Simulation summary

crystal & symmetry & system & theory & remark & formation energy [eV] \\
\hline
orthorhombic Pb$_{2}$FeTaO$_{6}$ & Amm2 & neutral oxygen vacancy defect (VO) (next to 2 Ta), 30-atom cell, from the pure elements & vdW-DF & not the ground state; doubtful: it includes the strain energy of another functional's geometry & 4.86 \\